Simulation summary

## conversion of surface-bound Rh(N,N′-dimethylacetamidinato)(CO)2 into Rh(CH3NC(CH3)NCH2)(CO)2* and an adsorbed H atom on a (111) rhodium surface with 10.2 coadsorbed Si atoms per nm², 1.57 nm² cell, Me-amd: N,N'-dimethylacetamidinate
r²SCAN+rVV10//rev-vdW-DF2 results
remark: the same calculation in rev-vdW-DF2 missed its lab check on clean surfaces' barriers; the slab's lower magnetic state isn't used; it binds differently on the clean surface
ETS(covered) − ETS(clean), both relative to the gas phase: 0.82 eV